GLLB-SC predicts that PbSi7C8 (P3m1) has a hole mass (harmonic mean over directions) of 0.639 m_e.
DFT-PBE gives As2TaNbO8 (Pm) a hole mass (harmonic mean over directions) of 2.020 m_e.